Formula; Symmetry; Functional; Calculated energy band gap [eV]
TiRh6In5; Cmmm; DFT (r2SCAN); 0.00
C13H18N2O4S; P-1, #2; hybrid DFT (HSE06); 4.83
Np1 Pa1 Rb2 Se4; P2/m, #10; hybrid DFT (HSE06); 0.00
Cs2Ag2NpSe4; C2/m; hybrid DFT (HSE06); 1.43
Cr1 Te4 V1; C2/m, #12; r²SCAN+rVV10; 0.00
K1 Li1 Pa1 Se3; P2_1/m, #11; r²SCAN+rVV10; 0.72
Ni1 Ti5 Zn4; P4/mmm, #123; DFT (r2SCAN); 0.00
sulfuric acid; P2_1/c, #14; hybrid DFT (HSE06); 8.39